Calculated properties

r2SCAN+U predicts that Sr3Ni2O6 (R-3c) has a shear modulus G of 72 GPa and a Young's modulus of 183 GPa.

DFT (r2SCAN) predicts that BaMn3FeF11 (R3) has a shear modulus G of 17 GPa and a Young's modulus of 43 GPa.

DFT (r2SCAN) predicts that Ni3CrTh8Si2O14 (Amm2) has a shear modulus G of 89 GPa and a Young's modulus of 229 GPa.

DFT (r2SCAN) predicts that NiPd6Hg5 (P4/mmm) has a shear modulus G of 38 GPa and a Young's modulus of 103 GPa.

DFT (r2SCAN) gives Co2TaO6 (P42/mnm) a shear modulus G of 116 GPa and a Young's modulus of 302 GPa.

DFT (r2SCAN) gives MnTiN2 (P63mc) a shear modulus G of 74 GPa and a Young's modulus of 197 GPa.

DFT (r2SCAN) gives B4 MgSe a shear modulus G of 17 GPa and a Young's modulus of 47 GPa.

r2SCAN+U+rVV10 predicts that tapiolite FeTa2O6 has a shear modulus G of 87 GPa and a Young's modulus of 230 GPa.